Relaxed structures from a DFT study of the etch step (*O)3Si(OH) + HF(g) + NH3(g) → (*O)2SiF(OH) + *OH + NH3(g) (HF breaking the Si-O back bond, with NH3 as the proton's relay) on amorphous SiO2 with 1.4 free OH per nm²

They can include metastable forms, forms that only their symmetry keeps from distorting, and reference structures, such as a clean host or a free molecule. Many lattices were held, and may come from another functional. Learned potentials proposed many of the starting structures, and made any amorphous part.

A slab (1 F, 9 H, 58 O and 29 Si atoms), relaxed in r2SCAN+rVV10 with the first 34 atoms held:
97
Lattice="12.0481 0 0 -0.1842 12.0409 0 0 0 27.5" pbc="T T F"
H 6.495 8.504 6
H 1.397 2.37 6.221
H 5.891 4.253 6.189
H 11.44 11.547 6.235
O 0.269 11.591 6.618
O 0.771 2.226 6.933
O 8.161 3.645 7.092
H 10.633 4.226 7.212
Si 6.606 3.958 7.436
Si 6.571 8.685 7.449
Si 0.771 0.764 7.654
O 7.192 10.182 7.743
H 2.94 4.14 7.884
Si 9.444 3.98 8.027
O 5.941 2.668 8.148
O 7.549 7.546 8.092
O 5.076 8.57 8.086
O 2.237 0.405 8.21
O 6.488 5.182 8.481
O 9.145 0.083 8.704
O 11.695 0.874 8.784
O 9.067 5.368 8.81
O 3.884 10.753 8.875
O 9.703 2.679 8.951
Si 7.654 6.183 8.968
Si 7.948 10.878 9
Si 3.326 0.06 9.347
Si 10.2 1.178 9.301
Si 4.285 9.267 9.312
O 8.806 9.659 9.647
O 2.968 8.441 9.835
O 6.863 11.426 10.101
O 5.329 9.28 10.562
O 2.308 11.819 10.685
Si 2.929 4.265 9.357
O 2.952 5.866 9.484
O 4.485 1.149 9.653
Si 5.341 2.522 9.662
O 4.311 3.712 9.995
O 1.71 3.586 10.224
O 7.355 6.453 10.529
Si 2.859 7.019 10.581
O 6.518 2.662 10.789
O 10.329 1.035 10.884
Si 9.234 9.544 11.226
O 1.437 6.807 11.334
O 4.177 7.015 11.549
O 10.683 10.105 11.637
O 9.066 3.172 11.717
O 9.068 8.019 11.716
Si 7.077 11.538 11.681
Si 1.312 3.257 11.783
O 11.75 3.042 11.914
Si 7.752 7.109 11.941
Si 5.026 8.369 11.905
Si 10.367 2.204 12.007
Si 7.594 2.528 11.997
O 8.152 10.408 12.044
O 7.898 0.925 12.104
Si 2.067 0.254 12.191
O 2.087 1.897 12.26
O 6.466 7.935 12.514
O 5.776 11.455 12.625
O 0.363 11.853 12.554
O 1.714 4.577 12.686
Si 1.235 6.144 12.807
O 4.102 9.206 12.909
O 8.135 5.999 13.043
Si 11.4 10.661 12.998
O 2.891 11.584 13.263
O 10.174 1.411 13.381
O 11.785 6.171 13.437
O 7.131 2.996 13.473
O 0.287 9.435 13.508
O 2.024 7.231 13.749
Si 3.587 10.293 13.989
O 10.263 11.146 14.104
Si 9.266 0.292 14.217
Si 6.093 11.641 14.245
Si 1.28 8.536 14.434
O 7.71 11.336 14.362
Si 8.645 5.847 14.557
F 9.26 4.392 14.737
O 6.055 1.081 14.829
Si 7.208 2.234 14.946
O 2.477 9.526 14.92
O 4.9 10.719 14.872
Si 11.421 6.555 15.004
O 9.821 6.871 14.967
O 8.634 1.456 15.225
H 6.64 6.451 15.384
O 0.254 7.837 15.497
O 7.404 5.91 15.601
H 11.294 4.526 15.927
O 11.784 5.349 16.013
O 6.829 3.218 16.142
H 6.983 4.172 16.075

A slab (1 F, 12 H, 1 N, 58 O and 29 Si atoms), relaxed in r2SCAN+rVV10 with the first 34 atoms held:
101
Lattice="12.0481 0 0 -0.1842 12.0409 0 0 0 27.5" pbc="T T F"
H 6.495 8.504 6
H 1.397 2.37 6.221
H 5.891 4.253 6.189
H 11.44 11.547 6.235
O 0.269 11.591 6.618
O 0.771 2.226 6.933
O 8.161 3.645 7.092
H 10.633 4.226 7.212
Si 6.606 3.958 7.436
Si 6.571 8.685 7.449
Si 0.771 0.764 7.654
O 7.192 10.182 7.743
H 2.94 4.14 7.884
Si 9.444 3.98 8.027
O 5.941 2.668 8.148
O 7.549 7.546 8.092
O 5.076 8.57 8.086
O 2.237 0.405 8.21
O 6.488 5.182 8.481
O 9.145 0.083 8.704
O 11.695 0.874 8.784
O 9.067 5.368 8.81
O 3.884 10.753 8.875
O 9.703 2.679 8.951
Si 7.654 6.183 8.968
Si 7.948 10.878 9
Si 3.326 0.06 9.347
Si 10.2 1.178 9.301
Si 4.285 9.267 9.312
O 8.806 9.659 9.647
O 2.968 8.441 9.835
O 6.863 11.426 10.101
O 5.329 9.28 10.562
O 2.308 11.819 10.685
Si 3.069 4.286 9.361
O 3.149 5.881 9.501
O 4.475 1.134 9.64
Si 5.381 2.452 9.633
O 4.429 3.685 10.035
O 1.833 3.652 10.22
O 7.362 6.408 10.543
O 6.697 2.332 10.574
Si 2.882 7.026 10.583
O 10.389 1.072 10.882
O 1.413 6.756 11.219
Si 9.114 9.458 11.252
O 9.115 3.19 11.587
O 10.558 10.092 11.592
O 4.101 7.096 11.656
Si 7.039 11.529 11.705
Si 7.7 2.462 11.809
O 11.797 3.202 11.756
Si 1.367 3.347 11.75
O 9.007 7.941 11.77
Si 10.47 2.318 11.921
Si 5.035 8.408 11.949
Si 7.706 6.978 12.034
Si 1.987 0.298 12.143
O 7.97 10.284 12.072
O 8.163 0.839 12.203
O 2.041 1.942 12.247
O 0.261 11.92 12.421
O 6.441 7.894 12.517
O 5.721 11.837 12.586
O 1.719 4.642 12.707
Si 1.167 6.202 12.728
Si 11.264 10.762 12.892
O 4.215 9.365 12.956
O 6.933 2.996 13.073
O 7.977 5.845 13.125
O 2.76 11.639 13.249
O 11.704 6.21 13.311
O 10.342 1.638 13.363
O 0.159 9.604 13.535
O 1.909 7.363 13.623
Si 9.081 0.515 13.884
O 10.048 11.329 13.856
Si 3.538 10.409 13.984
Si 5.969 12.017 14.253
F 9.524 4.357 14.448
Si 1.161 8.63 14.366
O 7.546 11.584 14.353
Si 7.205 2.652 14.658
Si 8.372 5.545 14.722
H 11.021 2.377 14.789
O 6.017 1.493 14.87
O 8.569 1.753 14.904
Si 11.274 6.548 14.871
O 2.412 9.579 14.862
O 4.763 11.084 14.851
O 9.704 6.639 15.017
O 7.326 4.087 15.334
O 0.121 7.859 15.376
O 7.417 6.494 15.683
N 11.043 2.735 15.771
H 11.415 3.713 15.802
O 11.899 5.328 15.829
H 6.619 6.022 15.932
H 10.048 2.744 16.013
H 11.564 2.112 16.38
H 0.605 5.617 16.351

A slab (1 F, 12 H, 1 N, 58 O and 29 Si atoms), relaxed in r2SCAN+rVV10 with the first 34 atoms held:
101
Lattice="12.0481 0 0 -0.1842 12.0409 0 0 0 27.5" pbc="T T F"
H 6.495 8.504 6
H 1.397 2.37 6.221
H 5.891 4.253 6.189
H 11.44 11.547 6.235
O 0.269 11.591 6.618
O 0.771 2.226 6.933
O 8.161 3.645 7.092
H 10.633 4.226 7.212
Si 6.606 3.958 7.436
Si 6.571 8.685 7.449
Si 0.771 0.764 7.654
O 7.192 10.182 7.743
H 2.94 4.14 7.884
Si 9.444 3.98 8.027
O 5.941 2.668 8.148
O 7.549 7.546 8.092
O 5.076 8.57 8.086
O 2.237 0.405 8.21
O 6.488 5.182 8.481
O 9.145 0.083 8.704
O 11.695 0.874 8.784
O 9.067 5.368 8.81
O 3.884 10.753 8.875
O 9.703 2.679 8.951
Si 7.654 6.183 8.968
Si 7.948 10.878 9
Si 3.326 0.06 9.347
Si 10.2 1.178 9.301
Si 4.285 9.267 9.312
O 8.806 9.659 9.647
O 2.968 8.441 9.835
O 6.863 11.426 10.101
O 5.329 9.28 10.562
O 2.308 11.819 10.685
Si 3.069 4.287 9.36
O 3.149 5.882 9.501
O 4.474 1.135 9.64
Si 5.381 2.452 9.633
O 4.429 3.685 10.035
O 1.833 3.652 10.218
O 7.362 6.408 10.544
O 6.696 2.333 10.575
Si 2.882 7.026 10.584
O 10.39 1.072 10.882
O 1.412 6.755 11.219
Si 9.114 9.458 11.252
O 9.114 3.191 11.585
O 10.558 10.092 11.591
Si 1.367 3.347 11.748
O 4.101 7.096 11.657
Si 7.039 11.529 11.704
Si 7.699 2.461 11.809
O 11.796 3.204 11.753
O 9.007 7.941 11.77
Si 10.469 2.32 11.919
Si 5.035 8.408 11.949
Si 7.707 6.977 12.034
Si 1.987 0.298 12.143
O 7.97 10.284 12.071
O 8.164 0.839 12.202
O 2.04 1.942 12.244
O 0.261 11.92 12.423
O 6.441 7.894 12.518
O 5.721 11.839 12.586
O 1.72 4.641 12.705
Si 1.167 6.201 12.729
Si 11.264 10.761 12.892
O 4.214 9.367 12.954
O 6.934 2.994 13.075
O 7.979 5.843 13.124
O 11.705 6.207 13.313
O 2.758 11.642 13.252
O 10.342 1.641 13.361
O 0.159 9.603 13.534
O 1.909 7.362 13.622
Si 9.081 0.516 13.884
O 10.049 11.331 13.856
Si 3.538 10.41 13.983
Si 5.97 12.018 14.253
Si 1.161 8.63 14.365
O 7.547 11.584 14.353
F 9.527 4.358 14.455
Si 7.208 2.652 14.66
Si 8.372 5.545 14.723
H 11.005 2.387 14.764
O 6.019 1.492 14.873
O 8.572 1.753 14.905
Si 11.273 6.548 14.873
O 2.412 9.578 14.861
O 4.764 11.084 14.85
O 9.703 6.643 15.015
O 7.325 4.088 15.333
O 0.123 7.858 15.376
O 7.416 6.496 15.682
N 11.069 2.728 15.753
H 11.425 3.711 15.787
O 11.895 5.328 15.832
H 6.617 6.023 15.928
H 10.089 2.715 16.046
H 11.631 2.102 16.321
H 0.596 5.617 16.361

A slab (1 F, 12 H, 1 N, 58 O and 29 Si atoms), relaxed in r2SCAN+rVV10 with the first 34 atoms held:
101
Lattice="12.0481 0 0 -0.1842 12.0409 0 0 0 27.5" pbc="T T F"
H 6.495 8.504 6
H 1.397 2.37 6.221
H 5.891 4.253 6.189
H 11.44 11.547 6.235
O 0.269 11.591 6.618
O 0.771 2.226 6.933
O 8.161 3.645 7.092
H 10.633 4.226 7.212
Si 6.606 3.958 7.436
Si 6.571 8.685 7.449
Si 0.771 0.764 7.654
O 7.192 10.182 7.743
H 2.94 4.14 7.884
Si 9.444 3.98 8.027
O 5.941 2.668 8.148
O 7.549 7.546 8.092
O 5.076 8.57 8.086
O 2.237 0.405 8.21
O 6.488 5.182 8.481
O 9.145 0.083 8.704
O 11.695 0.874 8.784
O 9.067 5.368 8.81
O 3.884 10.753 8.875
O 9.703 2.679 8.951
Si 7.654 6.183 8.968
Si 7.948 10.878 9
Si 3.326 0.06 9.347
Si 10.2 1.178 9.301
Si 4.285 9.267 9.312
O 8.806 9.659 9.647
O 2.968 8.441 9.835
O 6.863 11.426 10.101
O 5.329 9.28 10.562
O 2.308 11.819 10.685
Si 3.008 4.267 9.358
O 3.042 5.867 9.473
O 4.478 1.141 9.638
Si 5.373 2.476 9.661
O 4.385 3.698 10.016
O 1.779 3.608 10.22
O 7.336 6.449 10.525
Si 2.874 7.014 10.569
O 6.578 2.424 10.767
O 10.337 1.055 10.892
Si 9.198 9.485 11.216
O 1.428 6.772 11.272
O 10.652 10.085 11.541
O 4.157 7.023 11.573
O 9.04 3.149 11.683
O 9.058 7.967 11.71
Si 7.054 11.482 11.698
O 11.755 3.127 11.822
Si 1.328 3.293 11.759
Si 5.016 8.374 11.913
Si 10.398 2.264 11.98
Si 7.609 2.467 12.017
Si 7.721 7.075 11.963
O 8.081 10.312 12.039
Si 2.026 0.27 12.168
O 8.055 0.818 12.28
O 2.049 1.913 12.257
O 6.454 7.953 12.502
O 0.308 11.88 12.476
O 5.714 11.559 12.579
O 1.708 4.596 12.695
Si 1.204 6.16 12.761
O 4.061 9.242 12.872
Si 11.316 10.704 12.892
O 8.067 5.966 13.051
O 2.815 11.601 13.262
O 10.26 1.563 13.417
O 7.014 2.965 13.403
O 11.747 6.168 13.379
O 0.184 9.501 13.497
O 1.948 7.29 13.685
Si 9.07 0.363 13.945
O 10.093 11.228 13.861
Si 3.524 10.303 13.961
Si 5.997 11.688 14.235
O 7.586 11.328 14.334
F 9.447 4.373 14.433
Si 1.196 8.584 14.378
Si 8.584 5.737 14.572
O 5.935 1.12 14.824
O 4.817 10.746 14.844
Si 11.332 6.593 14.911
O 9.753 6.844 14.922
O 2.399 9.548 14.886
O 8.522 1.477 15.046
Si 7.073 2.305 14.951
H 10.757 2.382 14.957
O 0.178 7.862 15.44
O 7.491 5.638 15.684
N 10.765 2.743 15.935
H 7.157 4.596 15.916
O 11.744 5.354 15.932
H 11.153 3.707 15.962
O 6.914 3.332 16.098
H 9.772 2.753 16.19
H 11.277 2.115 16.546
H 0.321 5.621 16.614

A slab (1 F, 12 H, 1 N, 58 O and 29 Si atoms), relaxed in r2SCAN+rVV10 with the first 34 atoms held:
101
Lattice="12.0481 0 0 -0.1842 12.0409 0 0 0 27.5" pbc="T T F"
H 6.495 8.504 6
H 1.397 2.37 6.221
H 5.891 4.253 6.189
H 11.44 11.547 6.235
O 0.269 11.591 6.618
O 0.771 2.226 6.933
O 8.161 3.645 7.092
H 10.633 4.226 7.212
Si 6.606 3.958 7.436
Si 6.571 8.685 7.449
Si 0.771 0.764 7.654
O 7.192 10.182 7.743
H 2.94 4.14 7.884
Si 9.444 3.98 8.027
O 5.941 2.668 8.148
O 7.549 7.546 8.092
O 5.076 8.57 8.086
O 2.237 0.405 8.21
O 6.488 5.182 8.481
O 9.145 0.083 8.704
O 11.695 0.874 8.784
O 9.067 5.368 8.81
O 3.884 10.753 8.875
O 9.703 2.679 8.951
Si 7.654 6.183 8.968
Si 7.948 10.878 9
Si 3.326 0.06 9.347
Si 10.2 1.178 9.301
Si 4.285 9.267 9.312
O 8.806 9.659 9.647
O 2.968 8.441 9.835
O 6.863 11.426 10.101
O 5.329 9.28 10.562
O 2.308 11.819 10.685
Si 2.927 4.266 9.359
O 2.938 5.865 9.494
O 4.484 1.152 9.656
Si 5.342 2.525 9.664
O 4.311 3.715 9.994
O 1.711 3.58 10.226
O 7.358 6.454 10.528
Si 2.859 7.023 10.589
O 6.512 2.669 10.801
O 10.337 1.035 10.882
Si 9.232 9.535 11.225
O 1.442 6.812 11.358
O 4.177 7.018 11.553
O 10.685 10.099 11.632
O 9.07 3.168 11.718
O 9.073 8.013 11.714
Si 7.081 11.537 11.679
Si 1.315 3.252 11.786
O 11.754 3.038 11.922
Si 7.756 7.099 11.949
Si 5.037 8.366 11.906
Si 10.37 2.201 12.007
Si 7.6 2.523 11.999
O 8.157 10.409 12.044
O 7.906 0.923 12.087
Si 2.073 0.251 12.192
O 2.09 1.893 12.266
O 6.478 7.949 12.5
O 5.784 11.472 12.634
O 0.372 11.842 12.556
O 1.729 4.568 12.691
Si 1.252 6.133 12.825
O 4.109 9.214 12.905
O 8.139 5.985 13.034
Si 11.416 10.642 12.986
O 2.899 11.588 13.267
O 10.176 1.383 13.369
O 7.157 2.962 13.493
O 11.815 6.142 13.484
O 0.307 9.411 13.483
O 2.045 7.215 13.774
Si 3.6 10.296 13.986
O 10.292 11.118 14.114
Si 9.297 0.259 14.213
Si 6.106 11.647 14.252
Si 1.297 8.533 14.427
O 7.724 11.333 14.354
F 9.366 4.365 14.576
Si 8.647 5.79 14.552
O 6.098 1.084 14.872
O 2.485 9.531 14.919
O 4.904 10.738 14.877
Si 7.282 2.211 14.963
Si 11.394 6.576 15.015
O 9.807 6.863 14.951
O 8.7 1.409 15.262
O 0.262 7.851 15.499
O 7.469 5.866 15.629
H 7.044 5.004 15.825
O 11.626 5.37 16.091
O 7.046 3.262 16.15
H 0.425 5.366 16.544
H 7.882 3.369 16.757
H 9.939 4.049 16.973
H 9.65 2.545 17.539
N 9.282 3.491 17.517
H 9.282 3.851 18.465

A slab (1 F, 12 H, 1 N, 58 O and 29 Si atoms), relaxed in r2SCAN+rVV10 with the first 34 atoms held:
101
Lattice="12.0481 0 0 -0.1842 12.0409 0 0 0 27.5" pbc="T T F"
H 6.495 8.504 6
H 1.397 2.37 6.221
H 5.891 4.253 6.189
H 11.44 11.547 6.235
O 0.269 11.591 6.618
O 0.771 2.226 6.933
O 8.161 3.645 7.092
H 10.633 4.226 7.212
Si 6.606 3.958 7.436
Si 6.571 8.685 7.449
Si 0.771 0.764 7.654
O 7.192 10.182 7.743
H 2.94 4.14 7.884
Si 9.444 3.98 8.027
O 5.941 2.668 8.148
O 7.549 7.546 8.092
O 5.076 8.57 8.086
O 2.237 0.405 8.21
O 6.488 5.182 8.481
O 9.145 0.083 8.704
O 11.695 0.874 8.784
O 9.067 5.368 8.81
O 3.884 10.753 8.875
O 9.703 2.679 8.951
Si 7.654 6.183 8.968
Si 7.948 10.878 9
Si 3.326 0.06 9.347
Si 10.2 1.178 9.301
Si 4.285 9.267 9.312
O 8.806 9.659 9.647
O 2.968 8.441 9.835
O 6.863 11.426 10.101
O 5.329 9.28 10.562
O 2.308 11.819 10.685
Si 2.971 4.29 9.352
O 3.065 5.882 9.521
Si 5.34 2.509 9.636
O 4.484 1.146 9.652
O 4.328 3.7 10.014
O 1.736 3.634 10.197
O 7.396 6.394 10.555
Si 2.851 7.043 10.595
O 6.579 2.672 10.664
O 10.477 1.08 10.868
O 1.394 6.796 11.26
Si 9.108 9.525 11.281
O 9.174 3.25 11.533
Si 7.746 2.511 11.75
O 4.094 7.115 11.655
O 10.519 10.174 11.734
Si 7.073 11.623 11.682
O 8.125 0.937 11.816
Si 1.363 3.318 11.758
O 9.019 7.991 11.783
Si 10.455 2.297 11.923
O 11.809 3.162 11.887
Si 7.748 6.998 12.023
Si 5.054 8.421 11.958
O 7.945 10.33 12.086
Si 2.035 0.292 12.167
O 2.105 1.94 12.23
O 6.449 7.849 12.513
O 0.317 11.917 12.499
H 4.598 5.244 12.553
O 5.8 11.944 12.643
O 1.797 4.633 12.66
Si 1.196 6.173 12.751
O 4.308 9.397 12.993
Si 11.342 10.759 13.016
O 8.065 5.87 13.143
O 7.238 2.946 13.199
O 10.197 1.592 13.332
H 5.616 4.208 13.322
O 11.74 6.11 13.34
O 2.835 11.646 13.258
N 4.763 4.752 13.428
O 0.233 9.55 13.548
H 3.992 4.106 13.562
O 1.949 7.305 13.667
Si 3.62 10.436 14.026
O 10.279 11.332 14.161
Si 6.273 0.083 14.282
Si 9.351 0.518 14.252
O 7.709 11.725 14.301
H 4.793 5.748 14.427
Si 1.214 8.579 14.411
Si 7.569 2.641 14.778
Si 8.274 5.718 14.784
Si 11.425 6.336 14.949
O 2.477 9.561 14.863
O 4.865 11.175 14.859
O 6.271 1.58 14.997
O 9.832 6.11 15.105
F 4.819 6.527 15.132
O 8.843 1.734 15.277
O 7.837 4.173 15.27
O 0.112 7.78 15.366
H 6.41 6.739 15.493
O 7.39 6.778 15.584
O 0.094 5.18 15.834
H 0.871 5.432 16.337

A slab (1 F, 12 H, 1 N, 58 O and 29 Si atoms), relaxed in r2SCAN+rVV10 with the first 34 atoms held:
101
Lattice="12.0481 0 0 -0.1842 12.0409 0 0 0 27.5" pbc="T T F"
H 6.495 8.504 6
H 1.397 2.37 6.221
H 5.891 4.253 6.189
H 11.44 11.547 6.235
O 0.269 11.591 6.618
O 0.771 2.226 6.933
O 8.161 3.645 7.092
H 10.633 4.226 7.212
Si 6.606 3.958 7.436
Si 6.571 8.685 7.449
Si 0.771 0.764 7.654
O 7.192 10.182 7.743
H 2.94 4.14 7.884
Si 9.444 3.98 8.027
O 5.941 2.668 8.148
O 7.549 7.546 8.092
O 5.076 8.57 8.086
O 2.237 0.405 8.21
O 6.488 5.182 8.481
O 9.145 0.083 8.704
O 11.695 0.874 8.784
O 9.067 5.368 8.81
O 3.884 10.753 8.875
O 9.703 2.679 8.951
Si 7.654 6.183 8.968
Si 7.948 10.878 9
Si 3.326 0.06 9.347
Si 10.2 1.178 9.301
Si 4.285 9.267 9.312
O 8.806 9.659 9.647
O 2.968 8.441 9.835
O 6.863 11.426 10.101
O 5.329 9.28 10.562
O 2.308 11.819 10.685
Si 2.98 4.292 9.354
O 3.071 5.884 9.521
Si 5.343 2.504 9.635
O 4.485 1.141 9.652
O 4.332 3.694 10.011
O 1.742 3.641 10.203
O 6.592 2.646 10.649
O 7.402 6.398 10.556
Si 2.865 7.041 10.6
O 10.467 1.076 10.869
O 1.399 6.801 11.26
Si 9.109 9.523 11.277
O 9.166 3.245 11.547
O 4.091 7.119 11.673
O 10.526 10.169 11.72
Si 7.072 11.62 11.683
Si 7.731 2.514 11.764
Si 1.363 3.319 11.759
O 9.022 7.992 11.782
O 8.119 0.936 11.853
Si 10.451 2.295 11.924
O 11.806 3.16 11.883
Si 7.748 7.001 12.023
Si 5.057 8.416 11.953
O 7.953 10.334 12.085
Si 2.03 0.291 12.163
O 2.095 1.937 12.235
O 6.455 7.861 12.513
O 0.313 11.915 12.496
O 5.792 11.924 12.644
O 1.779 4.631 12.675
Si 1.187 6.17 12.739
O 4.309 9.382 13.006
Si 11.335 10.759 13.004
O 7.207 2.958 13.199
O 8.086 5.893 13.153
O 10.218 1.59 13.339
O 11.728 6.129 13.327
O 2.823 11.636 13.258
O 0.226 9.551 13.545
O 1.945 7.295 13.677
Si 3.615 10.432 14.021
O 10.264 11.324 14.144
Si 9.334 0.513 14.231
Si 6.265 0.072 14.281
O 7.698 11.709 14.308
Si 1.198 8.58 14.408
Si 7.541 2.639 14.764
Si 8.246 5.7 14.786
H 3.541 4.416 14.919
H 3.368 6.037 14.862
Si 11.401 6.349 14.933
O 2.473 9.546 14.863
O 4.852 11.168 14.863
O 6.257 1.566 14.997
O 9.813 6.11 15.118
O 8.827 1.731 15.254
O 7.86 4.154 15.28
O 0.1 7.773 15.357
N 3.442 5.245 15.496
O 7.294 6.711 15.568
O 0.15 5.237 15.827
H 11.712 4.432 16.029
H 2.543 5.172 15.969
H 6.582 6.332 16.139
H 4.56 5.428 16.357
F 5.408 5.581 16.944

A slab (1 F, 12 H, 1 N, 58 O and 29 Si atoms), relaxed in r2SCAN+rVV10 with the first 34 atoms held:
101
Lattice="12.0481 0 0 -0.1842 12.0409 0 0 0 27.5" pbc="T T F"
H 6.495 8.504 6
H 1.397 2.37 6.221
H 5.891 4.253 6.189
H 11.44 11.547 6.235
O 0.269 11.591 6.618
O 0.771 2.226 6.933
O 8.161 3.645 7.092
H 10.633 4.226 7.212
Si 6.606 3.958 7.436
Si 6.571 8.685 7.449
Si 0.771 0.764 7.654
O 7.192 10.182 7.743
H 2.94 4.14 7.884
Si 9.444 3.98 8.027
O 5.941 2.668 8.148
O 7.549 7.546 8.092
O 5.076 8.57 8.086
O 2.237 0.405 8.21
O 6.488 5.182 8.481
O 9.145 0.083 8.704
O 11.695 0.874 8.784
O 9.067 5.368 8.81
O 3.884 10.753 8.875
O 9.703 2.679 8.951
Si 7.654 6.183 8.968
Si 7.948 10.878 9
Si 3.326 0.06 9.347
Si 10.2 1.178 9.301
Si 4.285 9.267 9.312
O 8.806 9.659 9.647
O 2.968 8.441 9.835
O 6.863 11.426 10.101
O 5.329 9.28 10.562
O 2.308 11.819 10.685
Si 3.069 4.285 9.36
O 3.144 5.878 9.521
O 4.479 1.134 9.642
Si 5.381 2.456 9.634
O 4.434 3.692 10.033
O 1.84 3.619 10.198
O 7.365 6.407 10.542
O 6.698 2.362 10.578
Si 2.869 7.03 10.594
O 10.384 1.057 10.876
O 1.397 6.76 11.223
Si 9.114 9.482 11.255
O 9.148 3.201 11.591
O 10.559 10.097 11.608
O 11.815 3.182 11.721
Si 1.383 3.321 11.734
O 4.081 7.117 11.676
Si 7.047 11.563 11.707
Si 7.722 2.482 11.796
O 9.001 7.963 11.78
Si 10.494 2.299 11.919
Si 7.699 7.003 12.012
Si 5.023 8.423 11.96
Si 1.99 0.286 12.15
O 7.973 10.309 12.08
O 8.156 0.872 12.189
O 2.058 1.924 12.237
O 0.265 11.901 12.418
O 6.437 7.896 12.511
O 5.74 11.873 12.609
O 1.75 4.622 12.666
Si 1.15 6.155 12.717
Si 11.265 10.766 12.913
O 4.244 9.382 12.993
O 6.982 3.069 13.065
O 7.998 5.863 13.111
O 10.368 1.622 13.346
O 11.674 6.091 13.278
O 2.746 11.618 13.26
O 1.846 7.321 13.637
O 0.113 9.596 13.592
Si 9.15 0.57 13.92
O 10.049 11.32 13.886
Si 3.526 10.407 14.019
Si 6.171 0.041 14.274
Si 1.099 8.574 14.388
O 7.576 11.647 14.39
Si 7.321 2.709 14.627
Si 8.148 5.712 14.741
O 6.095 1.587 14.873
O 8.647 1.822 14.909
Si 11.33 6.288 14.884
O 2.378 9.534 14.854
O 4.757 11.151 14.856
O 9.737 6.04 15.074
O 7.642 4.194 15.219
O -0.033 7.757 15.31
O 7.218 6.801 15.437
H 8.904 9.887 15.577
O 0.09 5.216 15.791
H 11.707 4.376 15.966
H 10.249 9.067 16.042
H 7.441 7.154 16.335
N 9.398 9.509 16.383
H 9.676 10.298 16.957
H 8.607 8.596 17.115
F 8.009 7.893 17.612

A slab (1 F, 12 H, 1 N, 58 O and 29 Si atoms), relaxed in r2SCAN+rVV10 with the first 34 atoms held:
101
Lattice="12.0481 0 0 -0.1842 12.0409 0 0 0 27.5" pbc="T T F"
H 6.495 8.504 6
H 1.397 2.37 6.221
H 5.891 4.253 6.189
H 11.44 11.547 6.235
O 0.269 11.591 6.618
O 0.771 2.226 6.933
O 8.161 3.645 7.092
H 10.633 4.226 7.212
Si 6.606 3.958 7.436
Si 6.571 8.685 7.449
Si 0.771 0.764 7.654
O 7.192 10.182 7.743
H 2.94 4.14 7.884
Si 9.444 3.98 8.027
O 5.941 2.668 8.148
O 7.549 7.546 8.092
O 5.076 8.57 8.086
O 2.237 0.405 8.21
O 6.488 5.182 8.481
O 9.145 0.083 8.704
O 11.695 0.874 8.784
O 9.067 5.368 8.81
O 3.884 10.753 8.875
O 9.703 2.679 8.951
Si 7.654 6.183 8.968
Si 7.948 10.878 9
Si 3.326 0.06 9.347
Si 10.2 1.178 9.301
Si 4.285 9.267 9.312
O 8.806 9.659 9.647
O 2.968 8.441 9.835
O 6.863 11.426 10.101
O 5.329 9.28 10.562
O 2.308 11.819 10.685
Si 3.091 4.282 9.359
O 3.197 5.876 9.494
O 4.479 1.128 9.644
Si 5.388 2.441 9.627
O 4.444 3.674 10.044
O 1.851 3.649 10.21
O 6.74 2.31 10.51
O 7.392 6.378 10.561
Si 2.899 7.02 10.567
O 10.386 1.075 10.883
O 1.417 6.738 11.165
Si 9.097 9.453 11.261
O 9.136 3.209 11.6
O 10.541 10.09 11.601
O 11.813 3.2 11.728
Si 1.381 3.335 11.738
O 4.089 7.106 11.668
Si 7.043 11.546 11.703
Si 7.717 2.473 11.755
O 8.995 7.941 11.794
Si 10.49 2.318 11.927
Si 5.033 8.414 11.953
Si 1.976 0.291 12.142
Si 7.701 6.955 12.068
O 7.962 10.298 12.083
O 8.162 0.864 12.19
O 2.049 1.933 12.239
O 0.248 11.916 12.407
O 6.442 7.904 12.491
O 5.725 11.866 12.585
O 1.743 4.637 12.684
Si 1.163 6.182 12.665
Si 11.237 10.781 12.897
O 6.87 3.034 12.962
O 4.227 9.376 12.97
O 7.936 5.87 13.224
O 11.682 6.157 13.197
O 2.732 11.625 13.257
O 10.346 1.665 13.37
O 1.862 7.347 13.586
O 0.114 9.621 13.568
O 10.018 11.355 13.849
Si 9.103 0.59 13.877
Si 3.521 10.405 13.993
Si 6.138 0.038 14.245
Si 1.106 8.601 14.345
O 7.545 11.694 14.385
Si 7.17 2.741 14.534
O 5.998 1.586 14.825
O 8.552 1.899 14.842
Si 11.268 6.394 14.771
O 2.382 9.538 14.844
O 4.748 11.133 14.844
O 9.702 6.219 14.917
Si 8.043 5.802 14.958
O 7.398 4.202 15.143
O 6.968 7.012 15.217
O 0.025 7.76 15.286
O 11.922 5.166 15.682
H 0.812 5.238 15.876
H 9.533 2.921 15.971
H 6.865 7.202 16.153
H 10.786 4.009 16.362
N 9.906 3.568 16.693
F 8.321 5.644 16.719
H 9.208 4.356 16.833
H 10.061 3.064 17.559
